We ran r2SCAN+rVV10 on LaPd3 (110) on LiCoO2 (10-14) and found that its shortest distance across the interface is 2.21 Å and its interfacial dipole is -0.536 eV. We ran r2SCAN+rVV10 on CoGa (110) on HfSi2 (021) and found that its work of separation per unit area is 2.94 J/m², its shortest distance across the interface is 2.12 Å and its Φ(film) − Φ(substrate) is 0.139 eV. When BaGeO3 (001) on GaGeTe (0001) is calculated with r2SCAN+rVV10, the work of separation per unit area is 0.256 J/m², the shortest distance across the interface is 3.19 Å and the interfacial dipole is -0.329 eV. We ran r2SCAN+rVV10 with HSE06 band edges on Pt(111) on Nb2O5(111) (B-type pentoxide structure) and found that its n-SBH is 1.22 eV. When BaMgF4 (010) on CuGaS2 (101) is calculated with r2SCAN+rVV10, the work of separation per unit area is 0.379 J/m², the shortest distance across the interface is 1.99 Å and the interfacial dipole is -0.727 eV. When Pnma Sb2S3(100) on F-43m ZnSe(110) is calculated with r2SCAN+rVV10, the work of separation per unit area is 0.264 J/m², the shortest distance across the interface is 2.52 Å and the interfacial dipole is -0.940 eV. We ran r2SCAN+rVV10 on KO (110) on CuGaS2 (101) and found that its work of separation per unit area is 0.925 J/m², its shortest distance across the interface is 1.87 Å and its interfacial dipole is -2.64 eV. When the ML MoSSe (S side down)/Ir (111) interface is calculated with r2SCAN+rVV10 with HSE06 band edges (remark: this method failed a lab check: a barrier's change between two contacts, against spectra), the n-SBH is 0.726 eV and the p-SBH is 1.22 eV.